Au2Pd6Cr (space group C2/m, monoclinic) by PBEsol -> mean atomic volume 14.9 Å3/atom
C2H9N4O4As (space group Cc, monoclinic), on the lattice of C2H9N4O4P by r2SCAN+rVV10 (remark: doubtful) -> directionally averaged hole effective mass (harmonic mean) 4.078 m0
Ru2SrBaO6 (space group Imm2, orthorhombic) by PBEsol+DMFT -> highest long-lived on-site d-electron moment in the paramagnetic (PM) phase 1.153 Bohr magnetons, largest instantaneous d-shell magnetic moment 1.827 Bohr magnetons, mass enhancement m*/m 2.424
CsGeBiCl6 (space group P312) by HISS -> calculated band-gap energy 4.43 eV
AuCaSrN (space group Cmcm, orthorhombic) by SOGGA -> calculated band-gap energy 0.00 eV
CuZrF6 (copper(II) hexafluorozirconate) (space group R-3, rhombohedral) by r2SCAN+D3(BJ) -> magnetization M 0.12 μB/atom
Ca3BaGe4O12 (space group Pm, monoclinic), -3.6% biaxial strain in the (100) plane, other dimensions held by rigid-ion Morse (force field) (remark: doubtful) -> ΔE vs. the undeformed cell 49.20 meV atom⁻¹, average in-plane normal stress (+ tensile, − compressive) -21.88 GPa
V3TiS2Se4Te2 (space group P3m1, trigonal) by r2SCAN+D3(BJ) -> E_f -0.80 eV per atom